Computed values

The (010) surface of NaLi2AsO4 (Pmn21) was studied in band alignment (HSE06, as a correction to r2SCAN+rVV10), where its HSE06 min(CBO, VBO) vs. InP equals 2.04 eV, its VBO for holes coming from InP (HSE06, most stable face) equals 2.04 eV and its E_CBM − E_CBM(InP) for the most stable facet in HSE06 equals 2.73 eV.
The (10-14) surface of MgTiN2 (R-3m) was studied in band alignment (HSE06, as a correction to r2SCAN+rVV10), where its HSE06 min(CBO, VBO) vs. InP equals -1.02 eV, its VBO for holes coming from InP (HSE06, most stable face) equals -1.02 eV and its E_CBM − E_CBM(InP) for the most stable facet in HSE06 equals 0.88 eV.
The (100) surface plane of CdClO₃V (Pnma) was studied in band alignment (HSE06, as a correction to r2SCAN+rVV10), where its HSE06 min(CBO, VBO) vs. InP equals -1.31 eV, its VBO for holes coming from InP (HSE06, most stable face) equals 3.97 eV and its E_CBM − E_CBM(InP) for the most stable facet in HSE06 equals -1.31 eV.
Within band alignment (HSE06, as a correction to r2SCAN+rVV10), the (110) surface plane of thortveitite-type As₂Cd₂O₇ (C2/m) (remark: about 0.5 eV less on a face of like energy) is found to have a HSE06 min(CBO, VBO) vs. InP of -0.13 eV and an E_CBM − E_CBM(InP) for the most stable facet in HSE06 of -0.13 eV.
Within band alignment (HSE06, as a correction to r2SCAN+rVV10), the (101) surface plane of BiCdClS₂ (Pnma) is found to have a HSE06 min(CBO, VBO) vs. InP of 0.11 eV, a VBO for holes coming from InP (HSE06, most stable face) of 1.29 eV and an E_CBM − E_CBM(InP) for the most stable facet in HSE06 of 0.11 eV.